Simulation summary

- the gas-phase dissociative ionization e⁻ + PtBr → Pt + Br⁺ + 2 e⁻: PBE0-D3(BJ)//ωB97X-D3(BJ) (remark: not checked against measurements; includes a large, rough spin-orbit shift; a ground state's spin is unsure) 0 K thermochemical limit for the reaction 14.68 eV